Calculated properties

With PBEsol on HSE06+D3(BJ) geometries, we obtain for an S vacancy (charge 0; 1.6 Å into the monolayer MoS2 from the interface; nearest its centre are Mo at 2.4 Å, Mo at 2.4 Å and Mo at 2.4 Å) in a stack of amorphous Al2O3 on monolayer MoS2 (remark: atoms' shifts narrowly missed their lab check; one small model of the interface) a defect-induced Mo 3d XPS binding energy shift in the initial-state approximation, averaged over 3 atoms located 2.4 Å from the center of the defect of -0.02 eV, an initial-state ΔBE(S 2p) due to the defect (single atom, lower ΔBE of 2 site types 3.1 Å from defect center) of -0.10 eV, a defect-induced S 2p XPS binding energy shift in the initial-state approximation, averaged over the 6 atoms forming the higher-valued of 2 sets located 3.1 Å from the center of the defect of 0.02 eV, an initial-state Mo 3d binding energy shift due to the defect, for a single atom 3.9 Å from the defect centre of 0.04 eV, a defect-induced Mo 3d XPS binding energy shift in the initial-state approximation, averaged over 2 atoms located 4.0 Å from the center of the defect of 0.04 eV and a defect-induced S 2p XPS binding energy shift in the initial-state approximation, averaged over 4 atoms located 4.4 Å from the center of the defect of 0.09 eV.